Formula; Symmetry; Method; Result
Zn₂Mg₆SeS₅Te₂; Fmm2; LMBJ; mh* (harmonic average over directions) 0.716 m_e
AuAgCaGeS₂Se₂; C2; DFT-HSE06; calculated band gap 1.82 eV